compound	space group	system	experimental value	theory	remark	result
IrPd2Ni5Si8	Pm	+1.5% uniaxial strain along [100]	-	PET-OMAD-S (machine-learned potential)	-	volume per atom 12.9 Å³ per atom
tetragonal GeO4Zr	P-4m2	-	-	MACE-MPA-0 (machine-learned potential)	-	softest optical mode frequency at q = 0 (negative if unstable) -69.01 cm⁻¹
Ge5SiN8	Pm	-0.5% uniaxial strain along [010]	-	DFT-PBEsol	doubtful	hole effective mass (harmonic mean over directions) 4.864 m_0
monoclinic HfN2Zr	C2/m	-1.2% uniaxial strain along [010]	-	DFT-PBE	-	lattice parameter a 10.57 Å; b lattice parameter 3.246 Å; c-axis lattice parameter 5.623 Å; calculated density 10.40 g/cm³; average nearest-neighbor distance ⟨dNN⟩ 2.261 Å; shortest bond length from Zr to its first coordination sphere 2.281 Å
cubic Al3Ti	-	-	Al3Ti (I4/mmm): formation enthalpy = -145.2 kJ/mol (from fcc Al and alpha-Ti)	DFT (LDA)	-	E_f -0.40 eV atom⁻¹
Ti2InN	P63/mmc	-	-	PBE+SOC	doubtful: it includes the strain energy of another functional's geometry	E_f -1.07 eV atom⁻¹
PbMgSSe	P4/mmm	-	-	DFT-PBEsol	-	volume per atom 23.5 Å³ per atom
SnSi2	Imm2	+1.12% shear strain between [010] and [001]	-	rev-vdW-DF2	-	theoretical Eg^dir 0.753 eV
RhO2	I41/amd	-	-	DFT-PBE	-	electronic DOS in a window of about ±0.2 eV centered on the Fermi energy 0.789 states/eV per atom; E − E_rutile 211.3 meV atom⁻¹
cubic In4N3P	P-43m	-	-	GFN1-xTB (tight binding)	-	volume per atom 19.6 Å³ per atom
ReVS2Se2	P3m1	at 1.5 GPa	-	DFT (LDA)	-	volume per atom 16.9 Å³ per atom
trigonal Cd3O2S	P-3m1	-	-	MACE-MPA-0 (machine-learned potential)	-	volume per atom 15.8 Å³ per atom
monoclinic HfO4Ti	Pc	-1.5% biaxial strain in the (010) plane	-	DFT-PBEsol	-	volume per atom 10.4 Å³ per atom
Mn2ZrTiO6	R3	-1.5% biaxial strain in the (0001) plane	-	LAK	-	theoretical Eg^dir 1.764 eV
tetragonal Cl2F2HgK2	I4/mmm	-	-	vdW-DF2	-	theoretical band gap 2.04 eV
ScTaO4	C2/c	-	-	MS2	doubtful: it includes the strain energy of another functional's geometry	E_f -3.31 eV atom⁻¹
trigonal BaGe2MgO8Sr2	P-3m1	-	-	DFT-PBE	-	volume per atom 14.4 Å³ per atom
rhombohedral CdTe2Zn	R3m	+2.25% biaxial strain in the (0001) plane, other dimensions held	-	DFT-PBE	-	strain energy Es 7.980 meV atom⁻¹; half-trace of the in-plane stress tensor (compression negative) 1.793 GPa
tetragonal BiCa6Cl6P	P4/mmm	-	-	DFT-PBEsol	-	softest optical mode frequency at q = 0 (negative if unstable) 45.36 cm⁻¹
rhombohedral CrN2Nb	R-3m	-	-	PET-OMat-S (machine-learned potential)	-	E_f -0.69 eV atom⁻¹
rhombohedral BBe2F2KO3	R-3c	-	BBe2F2KO3 (R32): refractive index = 1.41 (at 400 nm, along c), size of the birefringence = 0.0848 (single crystal, at 546 nm)	DFT-PBEsol	-	softest optical mode frequency at q = 0 (negative if unstable) 53.19 cm⁻¹; mean high-frequency relative permittivity 2.221; static refractive index n(0) averaged over directions 1.490; double refraction (ne − no) -0.092
Si3Ge2Sn	P3m1	+1% biaxial strain in the (0001) plane	-	DFT-r2SCAN	-	volume per atom 23.6 Å³ per atom
orthorhombic Ba4FeO8V	Cmmm	-	-	PBE+U	-	maximum atom-resolved spin moment 4.260 Bohr magnetons
tetragonal AgCoLaSi2	I-4m2	-	-	DFT-PBEsol	-	calculated density 6.918 g/cm³; average nearest-neighbor distance ⟨dNN⟩ 2.590 Å; lattice parameter a 4.152 Å; c-axis lattice parameter 10.08 Å; average of the 4 shortest interatomic distances from the Ag site 2.450 Å